HSE run on PtSiS [Pbca, no. 61] finished: lattice thermal conductivity κa at 300 K (Boltzmann transport, HSE06 hybrid functional) = 35.18 W m⁻¹ K⁻¹, κL along b at 300 K (BTE, HSE06) = 33.29 W m⁻¹ K⁻¹, lattice part of the thermal conductivity parallel to c at 300 K (Boltzmann transport theory, HSE06 hybrid DFT) = 22.98 W m⁻¹ K⁻¹, mean free path above which phonons carry half of the heat at 300 K (Boltzmann transport, HSE06) = 217.4 nm, orientation-averaged phonon thermal conductivity at 300 K excluding phonon-isotope scattering (BTE with the HSE06 hybrid functional) = 31.20 W m⁻¹ K⁻¹, 4ph share of the total scattering rate of heat-carrying phonons at 300 K (HSE06 phonon BTE) = 3.1 %
r²SCAN run on Ni-Ga compound Ni2Ga [Pnma, no. 62] finished: average volume per atom = 11.4 Å³/atom
r²SCAN run on CsNiCuP2 (cesium nickel copper phosphide) [P4/nmm, no. 129] finished: charge-current spin polarization Pj (majority spin positive) = 0.00 %, ωp,min over all directions = 0.38 eV, ωp (maximum over directions) = 5.32 eV, resistivity × mean free path (ρλ) = 14.7 10⁻¹⁶ Ω m², ρ × λ (best axis) = 9.8 10⁻¹⁶ Ω m², √⟨v_F²⟩ = 5.35 10⁵ m/s
r²SCAN run on Zn13Sb8As2 [C2] finished: bulk elastic modulus = 50 GPa
HSE run on Ba5Co2N4 (barium cobalt nitride) [P4/ncc, no. 130] finished: calculated Eg = 0.89 eV
r2SCAN+U run on BiCoO(PO4) [P21/c] finished: ΔEf = -1.97 eV/atom
Boltzmann equation in r2SCAN run on Mg2CdZn2S5 (magnesium cadmium zinc sulfide) [I-4m2, no. 119] finished: relative coherence contribution to the lattice thermal conductivity at 300 K (BTE, r2SCAN) = 1.52 %, lattice thermal conductivity anisotropy ratio κ_max/κ_min at 300 K (BTE, r2SCAN) = 1.67, lattice thermal conductivity along the least conductive direction at 300 K (BTE, r2SCAN) = 6.42 W m⁻¹ K⁻¹, average phonon linewidth-to-frequency ratio at 300 K from the Boltzmann transport equation with r2SCAN = 1.37 %, average lattice thermal conductivity at 300 K from the Boltzmann transport equation with r2SCAN = 9.30 W m⁻¹ K⁻¹, direction-averaged κL (r2SCAN, 300 K, 20 nm grains) = 2.7 W m⁻¹ K⁻¹
HSE run on Si3F10 [P1, no. 1] finished: ΔEf = -3.14 eV/atom
r²SCAN run on LiNiRhSb (lithium nickel rhodium antimonide) [P4/nmm, no. 129], (113) surface plane, without spin polarization finished: surface formation energy = 1.18 J m-2
r2SCAN+rVV10 run on Si6O9N2 [R-3c, no. 167] finished: D_calc = 2.60 g/cm3, energy relative to competing phases = 9 meV atom⁻¹, cohesive energy Ec = 6.47 eV/atom
r²SCAN run on BaN2 [C2/c] finished: ΔEf = -0.68 eV/atom [measured: formation enthalpy -0.593 eV/atom (298 K)]
r2SCAN with spin-orbit coupling run on Ga2BiSb2 (gallium bismuth antimonide) [Cmc21, no. 36] finished: k-space separation of the Weyl nodes closest to the Fermi level (r2SCAN) = 0.00 Å⁻¹